Calculated properties

Formula & Space group & Case & measured & Method & Result \\
\hline
K₂Au₂Se₃S & No. 38 & - & - & DFT-PBEsol & electron band mass 0.68 m_e \\
Mg2Si & Fm-3m & -1.5% biaxial strain in the (110) plane & unstrained Mg2Si (antifluorite, Fm-3m): smallest direct gap = 2.27 eV (E0 transition at k = 0, tentative assignment, electroreflectance) & B3LYP & calculated minimum direct energy gap 2.994 eV; ΔE vs. the undeformed cell 4.187 meV per atom; average in-plane stress (tensile positive) -2.143 GPa \\
Ga5N2As3 & R3m & - & - & r2SCAN+D3(BJ) & heat of formation -0.2 eV/atom \\
Mg₂SSe & No. 122 & -2% biaxial strain in the (001) plane & - & DFT-HSE06 & calculated VBM–CBM gap 4.1 eV \\